{"formula": "KLaCu2Sb2S6", "sg": "Pmn21", "xc": "r²SCAN+rVV10", "volume [Å³/atom]": 23.2}
{"formula": "ThCoC", "sg": "P42/mmc", "xc": "DFT-r2SCAN", "volume [Å³/atom]": 16.6}
{"formula": "LiAl₃ON₃H", "sg": "C2/m", "xc": "DFT-r2SCAN", "volume [Å³/atom]": 9.9}
{"formula": "La6Cu7GaO14", "sg": "R-3", "xc": "r²SCANh", "volume [Å³/atom]": 16.8}
{"formula": "CsZr₃CoP₂S₂", "sg": "R3̄m", "xc": "DFT-r2SCAN", "volume [Å³/atom]": 20.1}
{"formula": "CuGaW2O8", "sg": "P2/c", "xc": "DFT-HSE06", "volume [Å³/atom]": 11.1}
{"formula": "Sc₈Ti₁₃C₁₉", "sg": "P3", "xc": "DFT-r2SCAN", "volume [Å³/atom]": 11.7}
{"formula": "InTi₇NbSi₁₅O₄₈", "sg": "P1", "xc": "r²SCANh", "volume [Å³/atom]": 11.8}